{"compound": "GaPd2Mg", "space_group": "P4/mmm", "system": "neutral Ga_Mg defect, 32-atom cell", "method": "vdW-DF-C09", "near-Fermi-level density of states (DOS, window half-width ≈ 0.4 eV) [states/eV per atom]": 0.398}
{"compound": "TiSc3N4", "space_group": "Cmmm", "system": "neutral V_Ti defect, 32-atom cell", "method": "DFT (PBEsol)", "near-Fermi-level density of states (DOS, window half-width ≈ 0.4 eV) [states/eV per atom]": 0.051}
{"compound": "Zr4GeC2As(11-20) surface", "space_group": "P-6m2", "system": "5.0 Å film", "method": "HSE03", "remark": "doubtful: it includes the strain energy of another functional's geometry", "γ_surf [J m⁻²]": 2.1}
{"compound": "La3ScPd12", "space_group": "P4/mmm", "system": "neutral Pd vacancy (site 3 of 5), 32-atom cell, from the pure elements", "method": "MACE-MPA-0 (machine-learned potential)", "defect formation enthalpy ΔHf [eV]": 1.4}